DFT results

compound, space group, functional, result, observed
W4Re3CN2, "P-6m2, hexagonal", DFT-r2SCAN, density ρ 18.21 g/cc; decomposition energy (negative if stable) 36 meV/atom, -
barium lanthanum iridium silicide (BaLaIr2Si6), "P4mm, tetragonal", SCAN, density ρ 7.47 g/cc; Fermi-level density of states 0.25 per eV per atom, -
L12 Mg3Sn, -, DFT-r2SCAN, density ρ 3.60 g/cc; decomposition energy (negative if stable) 51 meV/atom; E_coh 2.24 eV/atom; Fermi-level density of states 0.34 per eV per atom, -
lead cadmium oxide (Pb2Cd3O7), "Cmc2_1, orthorhombic", DFT-r2SCAN, density ρ 8.72 g/cc; decomposition energy (negative if stable) 29 meV/atom; E_coh 3.49 eV/atom, -
Zn4B6O13, "I-43m, cubic", DFT-r2SCAN, density ρ 4.27 g/cc; decomposition energy (negative if stable) -39 meV/atom; E_coh 5.78 eV/atom, -
magnesium zirconium hydride (MgZr2H6), "P-3m1, trigonal", DFT-r2SCAN, density ρ 4.37 g/cc; decomposition energy (negative if stable) 21 meV/atom; E_coh 3.52 eV/atom; Fermi-level density of states 0.14 per eV per atom, -
intermetallic KAgAu, "Cmcm, orthorhombic", r2SCAN+rVV10, density ρ 7.57 g/cc; E_coh 2.76 eV/atom; Fermi-level density of states 0.292 per eV per atom, -
Ti4ReN2, I4/mmm, DFT-r2SCAN, density ρ 7.81 g/cc; decomposition energy (negative if stable) 1 meV/atom; E_coh 6.43 eV/atom; Fermi-level density of states 0.38 per eV per atom, -
ordered Ga0.25Al0.75As, "Pmn2_1, orthorhombic", r2SCAN+rVV10, density ρ 4.12 g/cc; decomposition energy (negative if stable) 11 meV/atom; E_coh 3.87 eV/atom, -
magnesium copper antimonide (MgCuSb), "I-4c2, tetragonal", r2SCAN+rVV10, density ρ 5.97 g/cc; decomposition energy (negative if stable) 56 meV/atom; E_coh 3.19 eV/atom, -
MgZnSiO4, "Pnma, orthorhombic", DFT-r2SCAN, density ρ 4.13 g/cc; decomposition energy (negative if stable) 27 meV/atom; E_coh 5.37 eV/atom, -
Bi4ZnSi3O13, "P6_3, hexagonal", DFT-r2SCAN, density ρ 7.23 g/cc; decomposition energy (negative if stable) 61 meV/atom; E_coh 5.00 eV/atom, -
CuAsSe, "Pnma, orthorhombic", DFT-r2SCAN, density ρ 5.62 g/cc; decomposition energy (negative if stable) -33 meV/atom; E_coh 3.27 eV/atom, "CuAsSe (Pbcn): density = 5.5 g/cm³ (single crystal, measured density)"
Ag2CdGeTe2Se2, "C2, monoclinic", r2SCAN+rVV10, density ρ 5.91 g/cc; decomposition energy (negative if stable) 33 meV/atom; E_coh 3.00 eV/atom, -
Cu3SeS2, "I-4m2, tetragonal", DFT-r2SCAN, density ρ 5.09 g/cc; decomposition energy (negative if stable) 17 meV/atom; E_coh 3.60 eV/atom; Fermi-level density of states 0.82 per eV per atom, -
aluminum titanium chloride (AlTiCl6), "P-31m, trigonal", r2SCAN+U+rVV10, density ρ 2.47 g/cc; decomposition energy (negative if stable) 59 meV/atom, -